Simulation summary

Task: estimate the HSE06 (partly with r²SCAN force constants) + T-matrix and Boltzmann transport result for interstitial Fe in wurtzite ZnO (space group P63mc) (charge +3, 5 unpaired electrons, no free-carrier scattering, 1e20 defects/cm³, averaged over directions) (remark: the same calculation in r2SCAN missed its lab check on dopants that give free carriers; the defect's scattering is probably a little low; leaves out scattering by the defect's spin or reorientation).
Answer: phononic thermal conductivity k<sub>ph</sub> at 200 K 29.8 W/mK, phononic thermal conductivity k<sub>ph</sub> at 400 K 17.8 W/mK and phononic thermal conductivity k<sub>ph</sub> at 600 K 12.8 W/mK